Computed values

| Crystal | Symmetry | Theory | Formation energy from the elements [eV/atom] |
|---|---|---|---|
| Mg4Pd15Te | P4/mmm | DFT-r2SCAN | -0.41 |
| Zr2Co2Pd | P4/mbm | DFT-r2SCAN | -0.36 |
| La3Ag2Zn | P4/mmm | DFT-r2SCAN | -0.29 |
| LaAu3Bi | Cmcm | DFT-r2SCAN | -0.55 |
| La2RhCuAu | P21/m | DFT-r2SCAN | -0.62 |
| RbLiLa2O4 | Cmcm | DFT-r2SCAN | -2.93 |
| TcI4 | P2/c | r²SCAN+rVV10 | -0.22 |
| PuOs3B2 | P6/mmm | DFT-r2SCAN | -0.33 |
| Ca3Ni6Zn2 | Im-3m | DFT-r2SCAN | -0.17 |
| SrCuPuSe3 | Cmcm | r²SCAN+rVV10 | -1.67 |
| SrNiHf2N4 | Cmcm | DFT-r2SCAN | -1.34 |
| Zr2S | Pnma | DFT-r2SCAN | -1.22 |
| Y3Ag4Al2 | C2/m | DFT-r2SCAN | -0.38 |
| PmF3 | I4/mmm | DFT-r2SCAN | -4.29 |
| Cu3Ag | C2/m | DFT-r2SCAN | 0.09 |
| Zr3N | Cmme | DFT-r2SCAN | -0.97 |
| Cs2CaTa6Cl18 | R-3 | DFT-r2SCAN | -1.81 |
| Cr3PtP4 | Pm | DFT-r2SCAN | -0.50 |
| Ti4Ni3Rh | R-3m | DFT-r2SCAN | -0.45 |
| Rb2MnNp3S8 | R3m | r²SCAN+rVV10 | -1.63 |
| Zr2V3Ge4 | Pnma | DFT-r2SCAN | -0.67 |
| Sc3Sn | I4/mmm | DFT-r2SCAN | -0.46 |
| AgMn2Se4 | P2/m | DFT-r2SCAN | -0.58 |
| Hg2B2F7 | P-1 | r²SCAN+rVV10 | -2.48 |
| CuNiSe2 | P-1 | DFT-r2SCAN | -0.21 |
| GaSnF4 | C2/m | DFT-r2SCAN | -2.41 |
| Y2NiIr | P21/m | DFT-r2SCAN | -0.66 |
| KTl3Np2Te6 | C2/m | r²SCAN+rVV10 | -0.85 |
| Zr6SiTe2 | P-62m | DFT-r2SCAN | -0.74 |
| FrCdP | P4/nmm | r²SCAN+rVV10 | -0.45 |
| Nb6Mo5Zn | Immm | DFT-r2SCAN | -0.10 |
| La6Pt5 | C2/m | DFT-r2SCAN | -1.16 |